DFT results

In2TiF6 in P-3m1, no. 164 (uniaxial strain ε = +0.8% along [1-100]) was studied in HSE06, where its calculated min. direct gap equals 3.974 eV, its strain energy per atom equals -0.056 meV atom⁻¹ and its longitudinal stress in uniaxial tension (+) or compression (−) equals -0.085 GPa.